Relaxed structures from a DFT study of CHC(C)CHO adsorbed on Ir(100)

They can include metastable forms and reference structures, such as a clean host or a free molecule. Learned potentials proposed many of the starting structures, and made any amorphous part.

A slab (C4H2Ir80O), relaxed in rev-vdW-DF2 with the first 48 atoms held:
87
Lattice="10.9144 0 0 0 10.9144 0 0 0 25" pbc="T T F"
Ir 0 0 6
Ir 2.729 0 6
Ir 5.457 0 6
Ir 8.186 0 6
Ir 0 2.729 6
Ir 2.729 2.729 6
Ir 5.457 2.729 6
Ir 8.186 2.729 6
Ir 0 5.457 6
Ir 2.729 5.457 6
Ir 5.457 5.457 6
Ir 8.186 5.457 6
Ir 0 8.186 6
Ir 2.729 8.186 6
Ir 5.457 8.186 6
Ir 8.186 8.186 6
Ir 1.364 1.364 7.929
Ir 4.093 1.364 7.929
Ir 6.822 1.364 7.929
Ir 9.55 1.364 7.929
Ir 1.364 4.093 7.929
Ir 4.093 4.093 7.929
Ir 6.822 4.093 7.929
Ir 9.55 4.093 7.929
Ir 1.364 6.822 7.929
Ir 4.093 6.822 7.929
Ir 6.822 6.822 7.929
Ir 9.55 6.822 7.929
Ir 1.364 9.55 7.929
Ir 4.093 9.55 7.929
Ir 6.822 9.55 7.929
Ir 9.55 9.55 7.929
Ir 0 0 9.859
Ir 2.729 0 9.859
Ir 5.457 0 9.859
Ir 8.186 0 9.859
Ir 0 2.729 9.859
Ir 2.729 2.729 9.859
Ir 5.457 2.729 9.859
Ir 8.186 2.729 9.859
Ir 0 5.457 9.859
Ir 2.729 5.457 9.859
Ir 5.457 5.457 9.859
Ir 8.186 5.457 9.859
Ir 0 8.186 9.859
Ir 2.729 8.186 9.859
Ir 5.457 8.186 9.859
Ir 8.186 8.186 9.859
Ir 1.381 1.373 11.801
Ir 4.119 1.358 11.835
Ir 6.84 1.376 11.808
Ir 9.54 1.356 11.832
Ir 1.358 4.089 11.812
Ir 4.086 4.095 11.802
Ir 6.813 4.096 11.807
Ir 9.531 4.065 11.831
Ir 1.36 6.821 11.804
Ir 4.084 6.834 11.8
Ir 6.818 6.815 11.794
Ir 9.557 6.812 11.791
Ir 6.824 9.548 11.814
Ir 1.37 9.555 11.8
Ir 4.099 9.565 11.816
Ir 9.508 9.588 11.888
Ir 2.738 0.004 13.628
Ir 0.012 2.723 13.628
Ir 2.736 2.733 13.632
Ir 0.004 5.457 13.63
Ir 2.725 5.462 13.627
Ir 5.434 5.48 13.617
Ir 8.181 5.464 13.623
Ir 0.016 8.172 13.643
Ir 2.726 8.187 13.625
Ir 5.449 8.181 13.623
Ir 0.086 0.018 13.661
Ir 5.563 0.007 13.688
Ir 5.409 2.777 13.71
Ir 8.154 8.05 13.655
Ir 8.236 2.794 13.765
Ir 8.754 10.234 14.552
C 7.181 0.455 14.668
C 6.689 2.83 15.278
C 7.452 1.627 15.492
H 6.712 3.631 16.024
O 9.106 0.265 16.412
C 8.486 1.374 16.459
H 8.729 2.072 17.273

A slab (C4H2Ir80O), relaxed in rev-vdW-DF2 with the first 48 atoms held:
87
Lattice="10.9144 0 0 0 10.9144 0 0 0 25" pbc="T T F"
Ir 0 0 6
Ir 2.729 0 6
Ir 5.457 0 6
Ir 8.186 0 6
Ir 0 2.729 6
Ir 2.729 2.729 6
Ir 5.457 2.729 6
Ir 8.186 2.729 6
Ir 0 5.457 6
Ir 2.729 5.457 6
Ir 5.457 5.457 6
Ir 8.186 5.457 6
Ir 0 8.186 6
Ir 2.729 8.186 6
Ir 5.457 8.186 6
Ir 8.186 8.186 6
Ir 1.364 1.364 7.929
Ir 4.093 1.364 7.929
Ir 6.822 1.364 7.929
Ir 9.55 1.364 7.929
Ir 1.364 4.093 7.929
Ir 4.093 4.093 7.929
Ir 6.822 4.093 7.929
Ir 9.55 4.093 7.929
Ir 1.364 6.822 7.929
Ir 4.093 6.822 7.929
Ir 6.822 6.822 7.929
Ir 9.55 6.822 7.929
Ir 1.364 9.55 7.929
Ir 4.093 9.55 7.929
Ir 6.822 9.55 7.929
Ir 9.55 9.55 7.929
Ir 0 0 9.859
Ir 2.729 0 9.859
Ir 5.457 0 9.859
Ir 8.186 0 9.859
Ir 0 2.729 9.859
Ir 2.729 2.729 9.859
Ir 5.457 2.729 9.859
Ir 8.186 2.729 9.859
Ir 0 5.457 9.859
Ir 2.729 5.457 9.859
Ir 5.457 5.457 9.859
Ir 8.186 5.457 9.859
Ir 0 8.186 9.859
Ir 2.729 8.186 9.859
Ir 5.457 8.186 9.859
Ir 8.186 8.186 9.859
Ir 9.546 1.347 11.823
Ir 1.359 1.382 11.83
Ir 4.08 1.363 11.842
Ir 6.815 1.365 11.83
Ir 1.37 4.109 11.824
Ir 4.107 4.105 11.8
Ir 6.837 4.086 11.819
Ir 9.575 4.065 11.842
Ir 1.365 6.834 11.809
Ir 4.102 6.84 11.8
Ir 6.824 6.821 11.811
Ir 9.544 6.814 11.801
Ir 1.36 9.548 11.807
Ir 9.525 9.531 11.78
Ir 4.089 9.562 11.814
Ir 6.81 9.557 11.813
Ir 5.464 2.743 13.637
Ir 8.19 2.723 13.648
Ir 2.754 5.508 13.616
Ir 5.465 5.467 13.631
Ir 8.188 5.459 13.637
Ir 10.909 5.494 13.632
Ir 2.731 8.197 13.637
Ir 5.453 8.19 13.633
Ir 8.179 8.181 13.632
Ir 10.899 8.178 13.622
Ir 5.442 10.911 13.646
Ir 8.179 10.896 13.638
Ir 2.807 2.825 13.715
Ir 10.858 10.846 13.713
Ir 2.709 0.046 13.773
Ir 10.907 2.799 13.824
C 1.254 0.678 14.919
C 1.587 3.059 15.313
C 0.894 1.863 15.672
H 1.539 3.927 15.978
C 10.819 1.795 16.801
H 10.256 0.831 16.862
O 10.652 2.705 17.584

A slab (C4H2Ir80O), relaxed in rev-vdW-DF2 with the first 48 atoms held:
87
Lattice="10.9144 0 0 0 10.9144 0 0 0 25" pbc="T T F"
Ir 0 0 6
Ir 2.729 0 6
Ir 5.457 0 6
Ir 8.186 0 6
Ir 0 2.729 6
Ir 2.729 2.729 6
Ir 5.457 2.729 6
Ir 8.186 2.729 6
Ir 0 5.457 6
Ir 2.729 5.457 6
Ir 5.457 5.457 6
Ir 8.186 5.457 6
Ir 0 8.186 6
Ir 2.729 8.186 6
Ir 5.457 8.186 6
Ir 8.186 8.186 6
Ir 1.364 1.364 7.929
Ir 4.093 1.364 7.929
Ir 6.822 1.364 7.929
Ir 9.55 1.364 7.929
Ir 1.364 4.093 7.929
Ir 4.093 4.093 7.929
Ir 6.822 4.093 7.929
Ir 9.55 4.093 7.929
Ir 1.364 6.822 7.929
Ir 4.093 6.822 7.929
Ir 6.822 6.822 7.929
Ir 9.55 6.822 7.929
Ir 1.364 9.55 7.929
Ir 4.093 9.55 7.929
Ir 6.822 9.55 7.929
Ir 9.55 9.55 7.929
Ir 0 0 9.859
Ir 2.729 0 9.859
Ir 5.457 0 9.859
Ir 8.186 0 9.859
Ir 0 2.729 9.859
Ir 2.729 2.729 9.859
Ir 5.457 2.729 9.859
Ir 8.186 2.729 9.859
Ir 0 5.457 9.859
Ir 2.729 5.457 9.859
Ir 5.457 5.457 9.859
Ir 8.186 5.457 9.859
Ir 0 8.186 9.859
Ir 2.729 8.186 9.859
Ir 5.457 8.186 9.859
Ir 8.186 8.186 9.859
Ir 4.099 1.348 11.824
Ir 1.389 1.394 11.843
Ir 6.836 1.352 11.799
Ir 9.565 1.371 11.819
Ir 1.361 4.11 11.824
Ir 4.088 4.075 11.831
Ir 6.809 4.094 11.842
Ir 9.545 4.092 11.831
Ir 1.338 6.841 11.78
Ir 4.088 6.824 11.807
Ir 6.818 6.81 11.814
Ir 9.538 6.815 11.813
Ir 4.094 9.538 11.809
Ir 6.83 9.532 11.799
Ir 1.358 9.557 11.801
Ir 9.552 9.551 11.811
Ir 0.004 2.734 13.648
Ir 8.192 2.715 13.637
Ir 8.171 5.461 13.645
Ir 10.91 5.476 13.638
Ir 2.713 8.194 13.622
Ir 5.46 8.177 13.636
Ir 8.182 8.183 13.633
Ir 10.908 8.191 13.632
Ir 0.002 10.912 13.637
Ir 2.723 10.877 13.631
Ir 5.482 10.865 13.615
Ir 8.193 10.905 13.631
Ir 5.534 2.635 13.713
Ir 2.679 5.522 13.71
Ir 2.711 2.652 13.83
Ir 5.441 5.415 13.775
C 3.99 4.799 14.925
C 4.303 2.413 15.305
C 3.617 3.612 15.677
H 4.273 1.538 15.963
C 2.649 3.67 16.812
O 2.118 4.689 17.202
H 2.458 2.676 17.288

A slab (C4H2Ir80O), relaxed in rev-vdW-DF2 with the first 48 atoms held:
87
Lattice="10.9144 0 0 0 10.9144 0 0 0 25" pbc="T T F"
Ir 0 0 6
Ir 2.729 0 6
Ir 5.457 0 6
Ir 8.186 0 6
Ir 0 2.729 6
Ir 2.729 2.729 6
Ir 5.457 2.729 6
Ir 8.186 2.729 6
Ir 0 5.457 6
Ir 2.729 5.457 6
Ir 5.457 5.457 6
Ir 8.186 5.457 6
Ir 0 8.186 6
Ir 2.729 8.186 6
Ir 5.457 8.186 6
Ir 8.186 8.186 6
Ir 1.364 1.364 7.929
Ir 4.093 1.364 7.929
Ir 6.822 1.364 7.929
Ir 9.55 1.364 7.929
Ir 1.364 4.093 7.929
Ir 4.093 4.093 7.929
Ir 6.822 4.093 7.929
Ir 9.55 4.093 7.929
Ir 1.364 6.822 7.929
Ir 4.093 6.822 7.929
Ir 6.822 6.822 7.929
Ir 9.55 6.822 7.929
Ir 1.364 9.55 7.929
Ir 4.093 9.55 7.929
Ir 6.822 9.55 7.929
Ir 9.55 9.55 7.929
Ir 0 0 9.859
Ir 2.729 0 9.859
Ir 5.457 0 9.859
Ir 8.186 0 9.859
Ir 0 2.729 9.859
Ir 2.729 2.729 9.859
Ir 5.457 2.729 9.859
Ir 8.186 2.729 9.859
Ir 0 5.457 9.859
Ir 2.729 5.457 9.859
Ir 5.457 5.457 9.859
Ir 8.186 5.457 9.859
Ir 0 8.186 9.859
Ir 2.729 8.186 9.859
Ir 5.457 8.186 9.859
Ir 8.186 8.186 9.859
Ir 1.353 1.383 11.831
Ir 4.078 1.373 11.834
Ir 6.816 1.371 11.824
Ir 9.554 1.352 11.847
Ir 1.367 4.105 11.818
Ir 4.086 4.1 11.8
Ir 6.819 4.095 11.8
Ir 9.575 4.067 11.83
Ir 1.369 6.829 11.795
Ir 4.099 6.84 11.796
Ir 6.819 6.831 11.802
Ir 9.538 6.808 11.788
Ir 9.532 9.539 11.781
Ir 1.34 9.567 11.829
Ir 4.09 9.562 11.803
Ir 6.836 9.582 11.839
Ir 5.439 0.007 13.645
Ir 5.444 2.752 13.634
Ir 8.149 2.768 13.62
Ir 2.749 5.505 13.616
Ir 5.458 5.472 13.625
Ir 8.177 5.467 13.625
Ir 10.908 5.494 13.624
Ir 10.908 8.124 13.619
Ir 2.741 8.183 13.633
Ir 5.455 8.191 13.63
Ir 8.18 8.165 13.632
Ir 8.149 10.911 13.692
Ir 2.766 0.025 13.752
Ir 2.788 2.829 13.754
Ir 10.88 10.682 13.837
Ir 10.834 2.846 13.878
C 1.348 0.621 14.891
C 1.511 3.029 15.339
O 9.686 0.535 15.43
C 0.797 1.784 15.556
C 10.253 1.733 15.731
H 1.462 3.871 16.035
H 9.719 2.351 16.46

A slab (C4H2Ir80O), relaxed in rev-vdW-DF2 with the first 48 atoms held:
87
Lattice="10.9144 0 0 0 10.9144 0 0 0 25" pbc="T T F"
Ir 0 0 6
Ir 2.729 0 6
Ir 5.457 0 6
Ir 8.186 0 6
Ir 0 2.729 6
Ir 2.729 2.729 6
Ir 5.457 2.729 6
Ir 8.186 2.729 6
Ir 0 5.457 6
Ir 2.729 5.457 6
Ir 5.457 5.457 6
Ir 8.186 5.457 6
Ir 0 8.186 6
Ir 2.729 8.186 6
Ir 5.457 8.186 6
Ir 8.186 8.186 6
Ir 1.364 1.364 7.929
Ir 4.093 1.364 7.929
Ir 6.822 1.364 7.929
Ir 9.55 1.364 7.929
Ir 1.364 4.093 7.929
Ir 4.093 4.093 7.929
Ir 6.822 4.093 7.929
Ir 9.55 4.093 7.929
Ir 1.364 6.822 7.929
Ir 4.093 6.822 7.929
Ir 6.822 6.822 7.929
Ir 9.55 6.822 7.929
Ir 1.364 9.55 7.929
Ir 4.093 9.55 7.929
Ir 6.822 9.55 7.929
Ir 9.55 9.55 7.929
Ir 0 0 9.859
Ir 2.729 0 9.859
Ir 5.457 0 9.859
Ir 8.186 0 9.859
Ir 0 2.729 9.859
Ir 2.729 2.729 9.859
Ir 5.457 2.729 9.859
Ir 8.186 2.729 9.859
Ir 0 5.457 9.859
Ir 2.729 5.457 9.859
Ir 5.457 5.457 9.859
Ir 8.186 5.457 9.859
Ir 0 8.186 9.859
Ir 2.729 8.186 9.859
Ir 5.457 8.186 9.859
Ir 8.186 8.186 9.859
Ir 1.369 1.347 11.83
Ir 4.097 1.382 11.823
Ir 6.828 1.364 11.83
Ir 9.563 1.365 11.842
Ir 1.368 4.096 11.807
Ir 4.118 4.112 11.78
Ir 6.833 4.087 11.813
Ir 9.553 4.082 11.814
Ir 1.364 6.809 11.809
Ir 4.099 6.829 11.801
Ir 6.819 6.822 11.811
Ir 9.541 6.804 11.8
Ir 1.359 9.534 11.824
Ir 9.536 9.538 11.799
Ir 4.068 9.579 11.843
Ir 6.806 9.557 11.82
Ir 5.453 0.006 13.648
Ir 5.464 2.748 13.638
Ir 8.201 2.732 13.645
Ir 10.911 5.446 13.636
Ir 2.744 5.466 13.622
Ir 5.464 5.462 13.632
Ir 8.19 5.454 13.633
Ir 2.735 8.149 13.632
Ir 10.889 8.135 13.616
Ir 5.455 8.184 13.637
Ir 8.178 8.176 13.631
Ir 8.179 10.901 13.637
Ir 2.785 2.797 13.714
Ir 10.836 10.818 13.715
Ir 0.019 2.683 13.772
Ir 2.736 10.845 13.824
C 1.474 2.051 14.919
C 1.143 10.583 15.312
C 1.835 0.867 15.673
H 1.188 9.714 15.976
C 2.823 0.938 16.801
H 3.381 1.904 16.864
O 2.996 0.027 17.581
